First-principles data

Q: What does r2SCAN+rVV10 give for KTlBr4 (space group Pnna)?
A: The first-order pressure coefficient of the electronic gap is -82.5 meV/GPa, the calculated volume deformation potential of the band gap a<sub>V</sub> is 1.15 eV, the calculated volume deformation potential of the minimum direct band gap is 1.15 eV and the bulk modulus is 14.0 GPa.

Task: estimate the r2SCAN+rVV10 result for Zn5Te4S (space group Imm2).
Answer: first-order pressure coefficient of the electronic gap 48.5 meV/GPa, calculated volume deformation potential of the band gap a<sub>V</sub> -2.72 eV, calculated volume deformation potential of the minimum direct band gap -2.77 eV and bulk modulus 56.1 GPa

Task: estimate the DFT (r2SCAN) result for gallium tantalate (space group Cmmm).
Answer: first-order pressure coefficient of the electronic gap 1.4 meV/GPa, calculated volume deformation potential of the band gap a<sub>V</sub> -0.30 eV, calculated volume deformation potential of the minimum direct band gap -0.30 eV and bulk modulus 206 GPa

Q: What does r2SCAN+rVV10 give for C<sub>30</sub>H<sub>30</sub>Dy<sub>2</sub>N<sub>2</sub>O<sub>16</sub> (space group P-1) (remark: 4f levels left out)?
A: The first-order pressure coefficient of the electronic gap is -108 meV/GPa, the calculated volume deformation potential of the band gap a<sub>V</sub> is 2.01 eV, the calculated volume deformation potential of the minimum direct band gap is 1.75 eV and the bulk modulus is 18.6 GPa.

Q: What does DFT (r2SCAN) give for beta-copper pyrophosphate?
A: The first-order pressure coefficient of the electronic gap is -38.4 meV/GPa, the calculated volume deformation potential of the band gap a<sub>V</sub> is 3.19 eV, the calculated volume deformation potential of the minimum direct band gap is 3.68 eV, the log-log slope of magnetic moment versus volume is 0.02 and the bulk modulus is 82.9 GPa.

Q: What does DFT (r2SCAN) give for BaAg2TiS4 (space group I222)?
A: The first-order pressure coefficient of the electronic gap is -65.8 meV/GPa, the calculated volume deformation potential of the band gap a<sub>V</sub> is 2.61 eV, the calculated volume deformation potential of the minimum direct band gap is 2.61 eV and the bulk modulus is 39.6 GPa.

Q: What does DFT (r2SCAN) give for Na2LiRhH6 (space group P-3m1)?
A: The first-order pressure coefficient of the electronic gap is -73.3 meV/GPa, the calculated volume deformation potential of the band gap a<sub>V</sub> is 1.56 eV, the calculated volume deformation potential of the minimum direct band gap is -0.01 eV and the bulk modulus is 21.3 GPa.

Task: estimate the DFT (r2SCAN) result for CaSnTeO6 (space group P312).
Answer: first-order pressure coefficient of the electronic gap 39.0 meV/GPa, calculated volume deformation potential of the band gap a<sub>V</sub> -3.70 eV, calculated volume deformation potential of the minimum direct band gap -4.71 eV and bulk modulus 94.9 GPa

Task: estimate the r2SCAN+U result for F<sub>5</sub>K<sub>2</sub>V (space group Immm).
Answer: first-order pressure coefficient of the electronic gap 0.1 meV/GPa, calculated volume deformation potential of the band gap a<sub>V</sub> 0.00 eV, calculated volume deformation potential of the minimum direct band gap -0.04 eV, log-log slope of magnetic moment versus volume 0.03 and bulk modulus 37.5 GPa

Task: estimate the DFT (r2SCAN) result for AsMgO<sub>6</sub>Rh (space group P-31c).
Answer: first-order pressure coefficient of the electronic gap -2.6 meV/GPa, calculated volume deformation potential of the band gap a<sub>V</sub> 0.35 eV, calculated volume deformation potential of the minimum direct band gap 0.76 eV, log-log slope of magnetic moment versus volume 0.43 and bulk modulus 131 GPa

Q: What does DFT (r2SCAN) give for kyawthuite (bismuth antimonate)?
A: The first-order pressure coefficient of the electronic gap is 89.6 meV/GPa, the calculated volume deformation potential of the band gap a<sub>V</sub> is -7.56 eV, the calculated volume deformation potential of the minimum direct band gap is -8.32 eV and the bulk modulus is 84.3 GPa.

Q: What does r2SCAN+rVV10 give for CsMnP (space group P4/nmm)?
A: The first-order pressure coefficient of the electronic gap is -131 meV/GPa, the calculated volume deformation potential of the band gap a<sub>V</sub> is 3.01 eV, the calculated volume deformation potential of the minimum direct band gap is 3.01 eV, the log-log slope of magnetic moment versus volume is 0.15 and the bulk modulus is 23.0 GPa.

Task: estimate the DFT (r2SCAN) result for olivine-type GeNaO<sub>4</sub>Sm (remark: 4f levels left out).
Answer: first-order pressure coefficient of the electronic gap 35.2 meV/GPa, calculated volume deformation potential of the band gap a<sub>V</sub> -3.16 eV, calculated volume deformation potential of the minimum direct band gap -3.62 eV and bulk modulus 89.8 GPa

Q: What does r2SCAN+U give for MgO<sub>10</sub>V<sub>4</sub> (space group P-1)?
A: The first-order pressure coefficient of the electronic gap is -26.7 meV/GPa, the calculated volume deformation potential of the band gap a<sub>V</sub> is 0.80 eV, the calculated volume deformation potential of the minimum direct band gap is 0.95 eV, the log-log slope of magnetic moment versus volume is 0.04 and the bulk modulus is 30.0 GPa.

Q: What does DFT (r2SCAN) give for Cu<sub>2</sub>F<sub>2</sub>O<sub>4</sub>Sr<sub>3</sub> (space group I4/mmm)?
A: The first-order pressure coefficient of the electronic gap is 1.6 meV/GPa, the calculated volume deformation potential of the band gap a<sub>V</sub> is -0.17 eV, the calculated volume deformation potential of the minimum direct band gap is -0.31 eV, the log-log slope of magnetic moment versus volume is 0.21 and the bulk modulus is 105 GPa.

Q: What does DFT (r2SCAN) give for CdS<sub>4</sub>Sc<sub>2</sub> (space group Fd-3m)?
A: The first-order pressure coefficient of the electronic gap is -15.1 meV/GPa, the calculated volume deformation potential of the band gap a<sub>V</sub> is 1.16 eV, the calculated volume deformation potential of the minimum direct band gap is 1.16 eV and the bulk modulus is 76.9 GPa.

Task: estimate the r2SCAN+rVV10 result for Ba<sub>2</sub>InLaTe<sub>5</sub> (space group Cmc2<sub>1</sub>).
Answer: first-order pressure coefficient of the electronic gap -23.4 meV/GPa, calculated volume deformation potential of the band gap a<sub>V</sub> 0.72 eV, calculated volume deformation potential of the minimum direct band gap 0.72 eV and bulk modulus 30.9 GPa

Task: estimate the r2SCAN+U result for bixbyite-type chromia.
Answer: first-order pressure coefficient of the electronic gap 4.0 meV/GPa, calculated volume deformation potential of the band gap a<sub>V</sub> -0.88 eV, calculated volume deformation potential of the minimum direct band gap -1.22 eV, log-log slope of magnetic moment versus volume 0.17 and bulk modulus 219 GPa
In the lab, Cr2O3 (eskolaite, R-3c) shows a bulk modulus of 238 GPa (isothermal).

Q: What does DFT (r2SCAN) give for AuO (space group P2<sub>1</sub>/c)?
A: The first-order pressure coefficient of the electronic gap is 0.4 meV/GPa, the calculated volume deformation potential of the band gap a<sub>V</sub> is -0.03 eV, the calculated volume deformation potential of the minimum direct band gap is -0.75 eV and the bulk modulus is 78.4 GPa.

Q: What does r2SCAN+U give for Ca<sub>2</sub>CoO<sub>6</sub>Ta (space group P2<sub>1</sub>/m)?
A: The first-order pressure coefficient of the electronic gap is 0.5 meV/GPa, the calculated volume deformation potential of the band gap a<sub>V</sub> is -0.08 eV, the calculated volume deformation potential of the minimum direct band gap is -0.07 eV, the log-log slope of magnetic moment versus volume is 0.01 and the bulk modulus is 171 GPa.

Task: estimate the DFT (r2SCAN) result for rocksalt cadmium sulfide.
Answer: first-order pressure coefficient of the electronic gap -0.4 meV/GPa, calculated volume deformation potential of the band gap a<sub>V</sub> 0.03 eV, calculated volume deformation potential of the minimum direct band gap -7.31 eV and bulk modulus 82.5 GPa
Measurements on CdS (wurtzite, P63mc) find a pressure slope of the gap of 45 meV/GPa (direct gap) and a bulk modulus of 62.7 GPa.

Task: estimate the r2SCAN+rVV10 result for P<sub>2</sub>S<sub>6</sub>Ti (space group R3).
Answer: first-order pressure coefficient of the electronic gap -57.6 meV/GPa, calculated volume deformation potential of the band gap a<sub>V</sub> 1.14 eV, calculated volume deformation potential of the minimum direct band gap 1.02 eV and bulk modulus 19.8 GPa

Task: estimate the r2SCAN+rVV10 result for stannous pyrophosphate (space group P-1).
Answer: first-order pressure coefficient of the electronic gap -279 meV/GPa, calculated volume deformation potential of the band gap a<sub>V</sub> 4.59 eV, calculated volume deformation potential of the minimum direct band gap 4.59 eV and bulk modulus 16.5 GPa

Task: estimate the DFT (r2SCAN) result for RBBF (space group R32).
Answer: first-order pressure coefficient of the electronic gap 182 meV/GPa, calculated volume deformation potential of the band gap a<sub>V</sub> -6.18 eV, calculated volume deformation potential of the minimum direct band gap -6.32 eV and bulk modulus 33.9 GPa